Calculated properties

According to HSE06-D3(BJ)//r²SCAN+rVV10, bis(ethylcyclopentadienyl)ruthenium adsorbed on a full inhibitor layer of (dimethylamino)trimethylsilane (bound by SiMe3(NMe2) + H* → SiC3H9* + C2H7N; 2.5 per nm²), less one molecule per cell, on amorphous HfO2 surface with an OH density of 6.7 nm⁻² (slab cell with a surface area of 1.19 nm²) (remark: not checked against measurements; one patch of a glass that a learned potential made) has a molecular adsorption energy (negative if bound) of -1.25 eV.
At the TASK on r²SCAN geometries level, heavily yttrium-doped ZnO (P63mc, 6.25% of the zinc replaced, 2.6×10²¹ dopant atoms/cm³) (non-SOC calculation, ordered array of neutral impurities, host at its undoped r2SCAN lattice constants) (remark: the same calculation in HSE06 missed its lab check) shows a Fermi energy measured from the top of the valence band of 3.667 eV, a blue shift of the absorption edge of 1.836 eV, an electron optical effective mass of 0.556 mₑ and an unscreened plasma energy ħω_p of 2.56 eV.
At the rev-vdW-DF2//r²SCAN+rVV10 level, the reaction Mo(NMe2)4 → C8H23MoN4* + H* (by C-H scission; Mo(NMe2)4 = tetrakis(dimethylamido)molybdenum) at a full inhibitor layer of acetylacetone (enol) (bound by Hacac → C5H7O2* + ½ H2; 2.7 per nm²), less one molecule per cell, on clean (110) facet of W (slab cell with a surface area of 1.48 nm²) (remark: not checked against measurements) shows a ΔE_rxn (separated reactants → adsorbed products) of -1.38 eV.
According to ωB97M-V//ωB97X-D3(BJ), the gas-phase reaction GeCl(NH2)⁻ → GeCl⁻ + NH2 (remark: not checked against measurements) has a ΔE_diss(0 K) of 3.03 eV.
According to r2SCAN, an O atom (bonded to 2 In, 1 Ga and 1 Zn at 1.92 to 2.22 Å) in amorphous In-Ga-Zn oxide (In:Ga:Zn = 1:2:1) (defect-free, quenched sample 3) (remark: such values missed their lab check; a learned potential made the glass) has a ¹⁷O NMR quadrupolar coupling parameter C_Q of 1.39 MHz and an EFG asymmetry parameter η of 0.65.
At the r²SCAN + T-matrix level, Pd_C in 3C-SiC (charge state +2) (remark: not checked against measurements; the defect's scattering is probably a little low; a weak resonance can come from the cell's size) shows a phonon-scattering resonance frequency f_res of 2.6 THz.
At the HSE06+D3(BJ)//r²SCAN+rVV10 level, gold cluster containing 6 atoms on alpha-cristobalite SiO2(101), single silanol density 4.9 per nm² (unreacted adsorbed state) (remark: the same calculation in r2SCAN+rVV10 missed its lab check; the flat form isn't level) shows an energy of the heaped or upright form less the flat-lying form of -0.43 eV.
At the HSE06 (relaxed in HSE06) level, (N2)_i in amorphous In–Ga–Zn–O (In:Ga:Zn = 4:2:3) (site beside a cavity, molecular N2 when q = 0, metal-bonded through only one N, N–In bond length 2.48 Å, n-type limit with EF at the CBM, vs. N2 gas) (remark: a learned potential made the glass; not checked against measurements; without dispersion; one site in one model) shows an E_form, charge state 0 of 1.34 eV.
At the LDA level, TiO2 anatase ((100) film at +1% biaxial strain, space group Imma, the ideal anatase cell's axes) (remark: the same calculation in PBEsol on the r2SCAN+rVV10 structure missed its lab check) shows an a-axis high-frequency permittivity ε∞ of 6.99, an ε∞ (E ∥ b) of 6.78 and a high-frequency dielectric constant along c of 6.29.
At the r²SCAN-D4//ωB97X-D3(BJ) level, the gas-phase dissociative electron attachment e⁻ + MoCl2(NMe2) → MoCl2 + NMe2⁻ (remark: not checked against measurements) shows a thermochemical onset at 0 K of 2.88 eV.
According to transition-state theory on RPBE, a single Mo adatom on Co(0001) with Al in a quarter of its top layer (remark: not checked against measurements; a lower route may have been missed; the program warned about an electronic state; the added element's arrangement is assumed) has a jump rate per path along the easiest diffusion direction at 25 °C of 1.6e-06 s⁻¹, a jump rate per path along the easiest diffusion direction at 100 °C of 0.0075 s⁻¹, a jump rate per path along the easiest diffusion direction at 250 °C of 120 s⁻¹ and a jump rate per path along the easiest diffusion direction at 400 °C of 25000 s⁻¹.
At the transition-state theory on optB88-vdW//r²SCAN+rVV10 level, the reaction Si-H* + PH2(tBu) → Si-PH2* + isobutane (PH2(tBu) = (tert-butyl)phosphine) on Si(110), with one H on each top Si atom (1.25 nm² cell, gas at 10 Pa) (remark: r2SCAN+rVV10 missed its lab check on sticking probabilities; from a constrained structure, not a true saddle; with estimated vibrations) shows a log10(k/s⁻¹) from the adsorbed state at 250 °C of -20.3.
According to PBE0-D3(BJ)//ωB97X-D3(BJ), the gas-phase ion-pair formation e⁻ + RuCl2(CO)2 → RuCl2(CO)⁻ + CO⁺ + e⁻ (remark: not checked against measurements) has a thermochemical onset at 0 K of 12.60 eV.
According to rev-vdW-DF2, the reaction Ta(NH3)F3* → Ta(NH2)F3* + H* on N-terminated ε-TaN(10-11) (remark: this method missed its lab check) has an activation energy from the adsorbed reactant of 0.78 eV.
According to HSE06-D3//r²SCAN+rVV10, H2S on the fully Ge–Cl terminated Ge(111) surface (molecularly adsorbed at 0.80 per nm²) (remark: not checked against measurements) has an adsorption energy E_ads (negative = exothermic) of -0.17 eV.
At the rev-vdW-DF2 level, adsorbed SiI2CH3 on Si-terminated C54-TiSi2(111) (remark: this method missed its lab check) shows a formation energy referenced to gas-phase CH4, SiH4, HI and H2 of -2.35 eV.